Ta₄ReSb₄ (I4/m, No. 87) by r2SCAN meta-GGA → energy of formation -0.13 eV per atom
KLiS (P4/nmm, No. 129) by HSE06 hybrid DFT → calculated band gap 4.26 eV
NaEuTa₂O₆ (Fm3̄m, No. 225) by r2SCAN meta-GGA → density 8.30 g/cm³, energy above competing phases 15 meV/atom, cohesive energy 6.64 eV/atom, states at Fermi level 0.19 per eV per atom
K4BeP2 (R-3m), gap: HSE06, wavelength: 589, thickness: 500 by r2SCAN with independent particles and HSE06's gap, at long wavelengths → long-wave refractive index by independent particles 2.11, long-wave birefringence by independent particles 0.305
Na₂Li₃(N₃)₅ (C2/m, No. 12) by r2SCAN meta-GGA → calculated band gap 4.31 eV
RbInO₂ (I4̄2d, No. 122) by DFT (PBE) → density 4.77 g/cm³, energy above competing phases -26 meV/atom, cohesive energy 3.81 eV/atom
LiCrVTe₃ (Cmc2₁, No. 36) by r2SCAN+rVV10 → volume 22.5 Å³ per atom
Lu₂In₂Zr₃O₁₂ (P1, No. 1) by r2SCAN meta-GGA → net moment 0.00 μB per atom